Calculated properties

decomposition of surface-bound IrF₆ to surface-bound IrF₅ and F on Ir(111) with 15.5 coadsorbed Zn atoms per nm², A = 1.03 nm² | harmonic transition-state theory on optB88-vdW//rev-vdW-DF2 (remark: the same calculation in rev-vdW-DF2 missed its lab check on clean surfaces' barriers; may be too fast, as any rise to the separated fragments isn't counted) | log10 of the forward rate constant in s⁻¹ at 200 °C 11.2 | log10 of the forward rate constant in s⁻¹ at 300 °C 11.5 | log10 of the forward rate constant in s⁻¹ at 400 °C 11.8 | log10 of the reactive sticking coefficient at 300 °C 0.0
AlH(CH₃)₂* dissociation to Al(CH₃)₂* + H* on the Al/Ni termination of NiAl(110), Cp-precovered at 3.7 nm⁻², A = 1.64 nm² | harmonic transition-state theory on optB88-vdW//rev-vdW-DF2 (remark: the same calculation in rev-vdW-DF2 missed its lab check on clean surfaces' barriers; the layer rearranges into a higher form than its reference, and a lower one may exist) | log10 of the forward rate constant in s⁻¹ at 200 °C 10.6 | log10 of the forward rate constant in s⁻¹ at 300 °C 11.1 | log10 of the forward rate constant in s⁻¹ at 400 °C 11.5
O*-assisted removal of acac from adsorbed Rh(acac) on Rh(100), leaving Rh* and adsorbed CH₃C(O)₂CHC(CH₃)O, acac: acetylacetonate | harmonic transition-state theory on r2SCAN+rVV10//rev-vdW-DF2 (remark: the same calculation in rev-vdW-DF2 missed its lab check on barriers) | 200 °C forward rate constant per site at unit coverages, log10(k/s⁻¹) -4.6 | 300 °C forward rate constant per site at unit coverages, log10(k/s⁻¹) -1.6 | 400 °C forward rate constant per site at unit coverages, log10(k/s⁻¹) 0.5 | 300 °C reverse rate constant per site at unit coverages, log10(k/s⁻¹) 6.1
SiH₃Cl* → SiH₂Cl* + H* step on Si-terminated CoSi₂(111) at a 1,4-diisopropyl-1,4-diazabutadiene (iPr-dad) precoverage of 0.7 nm⁻², 1.49 nm² cell, iPr-dad: 1,4-diisopropyl-1,4-diazabutadiene | harmonic transition-state theory on rev-vdW-DF2 (remark: this method missed its lab check on clean surfaces' barriers; the saddle is mainly another motion than the bond's breaking; DFT didn't follow the whole path) | log10 of the forward rate constant in s⁻¹ at 200 °C 8.6 | log10 of the forward rate constant in s⁻¹ at 300 °C 9.2 | log10 of the forward rate constant in s⁻¹ at 400 °C 9.6 | 300 °C reverse rate constant per site at unit coverages, log10(k/s⁻¹) 0.6 | log10(sr) at 300 °C, with sr the reactive sticking coefficient without blocking by the layer -2.7
reaction HfH(Cp)* → Hf(Cp)* + H* on Hf/N-terminated HfN(100) | harmonic transition-state theory on RPBE//rev-vdW-DF2 | log10 of the forward rate constant in s⁻¹ at 200 °C 4.3 | log10 of the forward rate constant in s⁻¹ at 300 °C 5.9 | log10 of the forward rate constant in s⁻¹ at 400 °C 7.1 | 300 °C reverse rate constant per site at unit coverages, log10(k/s⁻¹) 8.9
the reaction Al(N(CH3)2)F2* → AlF2* + N(CH3)2* on Al/Ru-terminated RuAl(110) | harmonic transition-state theory on RPBE//rev-vdW-DF2 | log10 of the forward rate constant in s⁻¹ at 200 °C 5.2 | log10 of the forward rate constant in s⁻¹ at 300 °C 6.5 | log10 of the forward rate constant in s⁻¹ at 400 °C 7.3 | 300 °C reverse rate constant per site at unit coverages, log10(k/s⁻¹) 10.4 | log10 of the reactive sticking coefficient at 300 °C -2.7
step Mo(PF₃)₂* → Mo(PF₃)* + PF₃* on the tetragonal polymorph of MoSi₂, (110) facet, Mo/Si-terminated | harmonic transition-state theory on r2SCAN+rVV10//rev-vdW-DF2 (remark: the same calculation in rev-vdW-DF2 missed its lab check on barriers; a ligand is bound by another atom than usual; no saddle was found on the path) | log10 of the forward rate constant in s⁻¹ at 200 °C 11.7 | log10 of the forward rate constant in s⁻¹ at 300 °C 12.0 | log10 of the forward rate constant in s⁻¹ at 400 °C 12.3 | 300 °C reverse rate constant per site at unit coverages, log10(k/s⁻¹) 9.5
elementary step (CH₃)₃CNH₂* → CH₃C(CH₂)(CH₃)NH₂* + H* over Ru(0001) in the presence of 1.3 adsorbed PhEt molecules per nm², 1.59 nm² cell, PhEt: ethylbenzene | harmonic transition-state theory on optB88-vdW//rev-vdW-DF2 (remark: the same calculation in rev-vdW-DF2 missed its lab check on clean surfaces' barriers; may be too fast, as any rise to the separated fragments isn't counted) | log10 of the forward rate constant in s⁻¹ at 200 °C 5.3 | log10 of the forward rate constant in s⁻¹ at 300 °C 6.5 | log10 of the forward rate constant in s⁻¹ at 400 °C 7.3
reaction AlH(N(CH3)2)* → AlH* + N(CH3)2* on Al-terminated D023-ZrAl3(110) | harmonic transition-state theory on r2SCAN+rVV10//rev-vdW-DF2 (remark: the same calculation in rev-vdW-DF2 missed its lab check on barriers) | log10 of the forward rate constant in s⁻¹ at 200 °C 4.9 | log10 of the forward rate constant in s⁻¹ at 300 °C 6.4 | log10 of the forward rate constant in s⁻¹ at 400 °C 7.5 | 300 °C reverse rate constant per site at unit coverages, log10(k/s⁻¹) 5.0
bond-breaking step Mo(CH₂CHCHCH₂)₃* → Mo(CH₂CHCHCH₂)₂(CH₂CHCHCH)* + H* on hydrogen-precovered molybdenum (110), 11.4 H nm⁻², A = 1.75 nm² | harmonic transition-state theory on rev-vdW-DF2 (remark: this method missed its lab check on clean surfaces' barriers; the barrier may be far too high, as the path may not begin at the reactant's lowest pose; may be too fast, as any rise to the separated fragments isn't counted) | log10 of the forward rate constant in s⁻¹ at 200 °C 3.1 | log10 of the forward rate constant in s⁻¹ at 300 °C 4.8 | log10 of the forward rate constant in s⁻¹ at 400 °C 6.1 | log10(sr) at 300 °C, with sr the reactive sticking coefficient without blocking by the layer 0.0
bond scission in CH₃NCHC(CH₂)O* to give CH₃NCH* and CH₂CO* on NiSi(010) with a mixed Ni–Si termination (axis convention b < a < c) | harmonic transition-state theory on optB88-vdW//rev-vdW-DF2 (remark: the same calculation in rev-vdW-DF2 missed its lab check on barriers) | log10 of the forward rate constant in s⁻¹ at 200 °C 0.5 | log10 of the forward rate constant in s⁻¹ at 300 °C 2.7 | log10 of the forward rate constant in s⁻¹ at 400 °C 4.3 | 300 °C reverse rate constant per site at unit coverages, log10(k/s⁻¹) 1.6
O-elimination step cyclo[C(CH₂O)CHCHCHCH]* → cyclo[C(CH₂)CHCHCHCH]* + O* on an Pt(111) slab | harmonic transition-state theory on rev-vdW-DF2 (remark: this method missed its lab check on barriers) | log10 of the forward rate constant in s⁻¹ at 200 °C 4.3 | log10 of the forward rate constant in s⁻¹ at 300 °C 5.9 | log10 of the forward rate constant in s⁻¹ at 400 °C 7.0 | 300 °C reverse rate constant per site at unit coverages, log10(k/s⁻¹) 1.5
cleavage of CH₃CH(CH₃)NCCH₃* into CH₃CH(CH₃)NCCH₂* and H* on Al/Cu-terminated η2-CuAl(001) (setting with b shortest and a longest) | harmonic transition-state theory on r2SCAN+rVV10//rev-vdW-DF2 (remark: the same calculation in rev-vdW-DF2 missed its lab check on barriers) | log10 of the forward rate constant in s⁻¹ at 200 °C 0.8 | log10 of the forward rate constant in s⁻¹ at 300 °C 2.8 | log10 of the forward rate constant in s⁻¹ at 400 °C 4.2 | 300 °C reverse rate constant per site at unit coverages, log10(k/s⁻¹) 4.6